Simulation summary

Q: What does hybrid DFT (HSE06) give for neutral V_Ag in WPd2Ag [P4/mmm, #123] (32 atoms/cell)?
A: The electronic DOS in a window of about ±0.4 eV centered on the Fermi energy is 0.440 states/eV per atom.

Q: What does rVV10 give for neutral V_Te (site 2 of 5) in Pd4Te5S3 [P3m1, #156] (36-atom supercell, referenced to the pure elements)?
A: The E_form is 0.8 eV.